[PBE0-D3(BJ) on r2SCAN+rVV10 geometries] hydrogenated a-SiCN containing 39 atom % H (Si36N22C28H54 supercell), reaction Si-C + H2 → Si-H + H-C of one molecule with one Si-C bond, at one 1.95 Å bond picked for a low transition state, with the attacked Si bonded to 2 N and 2 C, and the leaving C to 1 H and 3 Si at angles of 85°, 108° and 122° to the bond (remark: the glass is a bond-switching model): calculated band gap at Γ of the host cell before the molecule is added = 5.46 eV, calculated zone-centre energy gap of the cell before the neighbouring molecule reacts = 5.49 eV, calculated transition-state band gap at Γ = 4.16 eV, calculated HOMO–LUMO gap of the product cell at Γ = 5.67 eV